Computed values

Within r2SCAN meta-GGA, the (231) facet of ScAg<sub>4</sub> (I4/m) is found to have a work function of 4.15 eV. Zr<sub>7</sub>GeO<sub>16</sub> (P1) was studied in HSE06 hybrid DFT, where its calculated band gap with spin-orbit coupling equals 5.33 eV.